Sc2IrGa5 (space group I4/mmm) by r2SCAN meta-GGA → mean atomic volume 16.2 Å³ per atom